First-principles data

crystal	space group	theory	result
Ga2Ti7O6	C2/m	DFT-r2SCAN	rms electron speed at EF 0.23 ×10⁶ m/s; electron–phonon coupling-weighted log-average phonon energy ħω_log 27 meV; ħω̄_2 35 meV; product λ⟨ω²⟩ of electron-phonon coupling strength and mean-square phonon energy 450 meV²; phonon energy ħω where cumulative λ(ω) reaches λ/2 27 meV; phonon cutoff energy 86 meV
WMo3	Fm-3m	PBEsol + spin-orbit coupling	rms electron speed at EF 0.75 ×10⁶ m/s; electron–phonon coupling-weighted log-average phonon energy ħω_log 22 meV; ħω̄_2 24 meV; product λ⟨ω²⟩ of electron-phonon coupling strength and mean-square phonon energy 210 meV²; phonon energy ħω where cumulative λ(ω) reaches λ/2 23 meV; phonon cutoff energy 33 meV
NiPt3Si4	P21/m	DFT-r2SCAN	rms electron speed at EF 0.66 ×10⁶ m/s; electron–phonon coupling-weighted log-average phonon energy ħω_log 15 meV; ħω̄_2 22 meV; product λ⟨ω²⟩ of electron-phonon coupling strength and mean-square phonon energy 170 meV²; phonon energy ħω where cumulative λ(ω) reaches λ/2 13 meV; phonon cutoff energy 55 meV
Zr5Sn3B	P6_3/mcm	PBEsol + spin-orbit coupling	rms electron speed at EF 0.29 ×10⁶ m/s; electron–phonon coupling-weighted log-average phonon energy ħω_log 16 meV; ħω̄_2 22 meV; product λ⟨ω²⟩ of electron-phonon coupling strength and mean-square phonon energy 180 meV²; phonon energy ħω where cumulative λ(ω) reaches λ/2 15 meV; phonon cutoff energy 63 meV
face-centered cubic lead	-	PBEsol + spin-orbit coupling	rms electron speed at EF 1.30 ×10⁶ m/s; electron–phonon coupling-weighted log-average phonon energy ħω_log 4.8 meV; ħω̄_2 5.4 meV; product λ⟨ω²⟩ of electron-phonon coupling strength and mean-square phonon energy 46 meV²; phonon energy ħω where cumulative λ(ω) reaches λ/2 4.6 meV; phonon cutoff energy 8.5 meV
ZrNbB4	P6/mmm	DFT-r2SCAN	rms electron speed at EF 0.90 ×10⁶ m/s; electron–phonon coupling-weighted log-average phonon energy ħω_log 40 meV; ħω̄_2 53 meV; product λ⟨ω²⟩ of electron-phonon coupling strength and mean-square phonon energy 1000 meV²; phonon energy ħω where cumulative λ(ω) reaches λ/2 29 meV; phonon cutoff energy 97 meV
shandite-type Rh3Pb2Se2	-	DFT-r2SCAN	rms electron speed at EF 0.35 ×10⁶ m/s; electron–phonon coupling-weighted log-average phonon energy ħω_log 9.8 meV; ħω̄_2 14 meV; product λ⟨ω²⟩ of electron-phonon coupling strength and mean-square phonon energy 87 meV²; phonon energy ħω where cumulative λ(ω) reaches λ/2 8.2 meV; phonon cutoff energy 33 meV
In2Te	P-3m1	DFT-r2SCAN	rms electron speed at EF 0.91 ×10⁶ m/s; electron–phonon coupling-weighted log-average phonon energy ħω_log 7.1 meV; ħω̄_2 8.5 meV; product λ⟨ω²⟩ of electron-phonon coupling strength and mean-square phonon energy 40 meV²; phonon energy ħω where cumulative λ(ω) reaches λ/2 8.3 meV; phonon cutoff energy 14 meV
BaCuSn2	Cmcm	PBEsol + spin-orbit coupling	rms electron speed at EF 0.60 ×10⁶ m/s; electron–phonon coupling-weighted log-average phonon energy ħω_log 8.1 meV; ħω̄_2 10 meV; product λ⟨ω²⟩ of electron-phonon coupling strength and mean-square phonon energy 49 meV²; phonon energy ħω where cumulative λ(ω) reaches λ/2 8.3 meV; phonon cutoff energy 23 meV
ScTe4	P4/mcc	PBEsol + spin-orbit coupling	rms electron speed at EF 0.56 ×10⁶ m/s; electron–phonon coupling-weighted log-average phonon energy ħω_log 11 meV; ħω̄_2 14 meV; product λ⟨ω²⟩ of electron-phonon coupling strength and mean-square phonon energy 77 meV²; phonon energy ħω where cumulative λ(ω) reaches λ/2 10 meV; phonon cutoff energy 30 meV
D019 WIr3	P63/mmc	PBEsol + spin-orbit coupling	rms electron speed at EF 0.46 ×10⁶ m/s; electron–phonon coupling-weighted log-average phonon energy ħω_log 19 meV; ħω̄_2 20 meV; product λ⟨ω²⟩ of electron-phonon coupling strength and mean-square phonon energy 140 meV²; phonon energy ħω where cumulative λ(ω) reaches λ/2 19 meV; phonon cutoff energy 27 meV
YRhGe	Pnma	DFT-r2SCAN	rms electron speed at EF 0.41 ×10⁶ m/s; electron–phonon coupling-weighted log-average phonon energy ħω_log 14 meV; ħω̄_2 16 meV; product λ⟨ω²⟩ of electron-phonon coupling strength and mean-square phonon energy 100 meV²; phonon energy ħω where cumulative λ(ω) reaches λ/2 14 meV; phonon cutoff energy 30 meV
MgZr3N	Pm-3m	DFT-r2SCAN	rms electron speed at EF 0.46 ×10⁶ m/s; electron–phonon coupling-weighted log-average phonon energy ħω_log 18 meV; ħω̄_2 26 meV; product λ⟨ω²⟩ of electron-phonon coupling strength and mean-square phonon energy 250 meV²; phonon energy ħω where cumulative λ(ω) reaches λ/2 18 meV; phonon cutoff energy 64 meV
Li2AgPb	F-43m	DFT-r2SCAN	rms electron speed at EF 1.06 ×10⁶ m/s; electron–phonon coupling-weighted log-average phonon energy ħω_log 9.0 meV; ħω̄_2 17 meV; product λ⟨ω²⟩ of electron-phonon coupling strength and mean-square phonon energy 140 meV²; phonon energy ħω where cumulative λ(ω) reaches λ/2 7.5 meV; phonon cutoff energy 40 meV
CaAg4Zn2	I4/mmm	DFT-r2SCAN	rms electron speed at EF 0.83 ×10⁶ m/s; electron–phonon coupling-weighted log-average phonon energy ħω_log 9.6 meV; ħω̄_2 13 meV; product λ⟨ω²⟩ of electron-phonon coupling strength and mean-square phonon energy 61 meV²; phonon energy ħω where cumulative λ(ω) reaches λ/2 11 meV; phonon cutoff energy 24 meV
Tb4MgIr	F-43m	DFT-r2SCAN	rms electron speed at EF 0.19 ×10⁶ m/s; electron–phonon coupling-weighted log-average phonon energy ħω_log 7.8 meV; ħω̄_2 10 meV; product λ⟨ω²⟩ of electron-phonon coupling strength and mean-square phonon energy 56 meV²; phonon energy ħω where cumulative λ(ω) reaches λ/2 7.7 meV; phonon cutoff energy 34 meV
fcc cerium	-	DFT-r2SCAN	rms electron speed at EF 0.37 ×10⁶ m/s; electron–phonon coupling-weighted log-average phonon energy ħω_log 10 meV; ħω̄_2 12 meV; product λ⟨ω²⟩ of electron-phonon coupling strength and mean-square phonon energy 34 meV²; phonon energy ħω where cumulative λ(ω) reaches λ/2 10 meV; phonon cutoff energy 18 meV
LaPdAu4	P-6m2	PBEsol + spin-orbit coupling	rms electron speed at EF 0.53 ×10⁶ m/s; electron–phonon coupling-weighted log-average phonon energy ħω_log 6.8 meV; ħω̄_2 8.9 meV; product λ⟨ω²⟩ of electron-phonon coupling strength and mean-square phonon energy 31 meV²; phonon energy ħω where cumulative λ(ω) reaches λ/2 6.4 meV; phonon cutoff energy 27 meV
La5PtSe4	I4/mmm	DFT-r2SCAN	rms electron speed at EF 0.42 ×10⁶ m/s; electron–phonon coupling-weighted log-average phonon energy ħω_log 7.2 meV; ħω̄_2 9.8 meV; product λ⟨ω²⟩ of electron-phonon coupling strength and mean-square phonon energy 48 meV²; phonon energy ħω where cumulative λ(ω) reaches λ/2 7.2 meV; phonon cutoff energy 22 meV
hafnium tritelluride (HfTe3)	P2_1/m	PBEsol + spin-orbit coupling	rms electron speed at EF 0.69 ×10⁶ m/s; electron–phonon coupling-weighted log-average phonon energy ħω_log 10 meV; ħω̄_2 12 meV; product λ⟨ω²⟩ of electron-phonon coupling strength and mean-square phonon energy 60 meV²; phonon energy ħω where cumulative λ(ω) reaches λ/2 11 meV; phonon cutoff energy 23 meV
ScNiZn	Cmcm	DFT-r2SCAN	rms electron speed at EF 0.47 ×10⁶ m/s; electron–phonon coupling-weighted log-average phonon energy ħω_log 18 meV; ħω̄_2 21 meV; product λ⟨ω²⟩ of electron-phonon coupling strength and mean-square phonon energy 150 meV²; phonon energy ħω where cumulative λ(ω) reaches λ/2 19 meV; phonon cutoff energy 33 meV
Ba3Al2Sn2	Immm	PBEsol + spin-orbit coupling	rms electron speed at EF 0.37 ×10⁶ m/s; N_↑(EF) + N_↓(EF) 0.42 per eV per atom; dimensionless electron–phonon coupling (EPC) strength λ 0.32; λtr 0.33; median phonon energy weighted by α_tr²F(ω)/ω 11 meV; phonon energy at 50% accumulation of the 77 K electrical resistivity 9.8 meV
Hf6RhSb2	P-62m	PBEsol + spin-orbit coupling	rms electron speed at EF 0.40 ×10⁶ m/s; electron–phonon coupling-weighted log-average phonon energy ħω_log 12 meV; ħω̄_2 14 meV; product λ⟨ω²⟩ of electron-phonon coupling strength and mean-square phonon energy 70 meV²; phonon energy ħω where cumulative λ(ω) reaches λ/2 11 meV; phonon cutoff energy 25 meV
LaPtAgAl2	P4/nmm	PBEsol + spin-orbit coupling	rms electron speed at EF 0.45 ×10⁶ m/s; electron–phonon coupling-weighted log-average phonon energy ħω_log 11 meV; ħω̄_2 16 meV; product λ⟨ω²⟩ of electron-phonon coupling strength and mean-square phonon energy 130 meV²; phonon energy ħω where cumulative λ(ω) reaches λ/2 10 meV; phonon cutoff energy 39 meV